DFT results

PBEsol run on Ge6Se5Te (space group C2/m), +3% uniaxial strain along [100], other dimensions held finished: energy difference ΔE with respect to the unstrained lattice = 6.066 meV/atom, uniaxial normal stress (compression negative) = 3.057 GPa
M08-HX run on In₂Al₃AsP₄ (space group R3m, #160), +1.6% biaxial strain in the (0001) plane finished: calculated band gap E_g = 3.56 eV
RPA@r2SCAN run on V₄Mn (space group I4/m, #87) finished: heat of formation = -0.13 eV atom⁻¹
MACE-MPA-0 (machine-learned potential) run on TaCu₂ (space group Fd3̄m, #227), +0.8% biaxial strain in the (110) plane finished: energy difference ΔE with respect to the unstrained lattice = 1.350 meV/atom, half-trace of the in-plane stress tensor (compression negative) = 1.966 GPa